Computed values

At the GGA-PBEsol level, LaAl [P21/m] shows a V/N of 28.2 A^3/atom.
According to PBEsol+DMFT, YMn2Sn2 [I4/mmm, no. 139] (remark: not the ground state) has a largest local d moment surviving at long times in the paramagnet of 3.558 Bohr magnetons and an instantaneous d-shell moment (maximum over sites) of 3.694 Bohr magnetons.
According to GGA-PBEsol, L12 TiCo3 [Pm-3m] (-3.6% biaxial strain in the (111) plane) (remark: doubtful: the cells may be in different spin or electronic states, so their differences needn't come from the stated change) has a total energy per atom referenced to zero strain of 32.63 meV per atom and a ⟨σ_∥⟩ (tension positive) of -19.09 GPa.
According to r²SCAN, MgCdZn4Se2Te4 [C222, no. 21] (remark: without LO-TO splitting) has a highest-frequency Γ mode without LO–TO splitting of 288 cm^-1.